Simulation summary

Calculations on the gas-phase reaction Hf(OMe)3(OiPr) → HfH(OMe)3 + Me2CO with ωB97M(2)//PBE0-D3(BJ) (remark: not checked against measurements) yield a reaction enthalpy at 298 K of 210.9 kJ/mol.

With CCSD(T)//PBE0-D3(BJ), we obtain for the gas-phase reaction ZnCl(OiPr) → ZnCl(OH) + propene (remark: not checked against measurements) a reaction enthalpy at 298 K of 60.5 kJ/mol.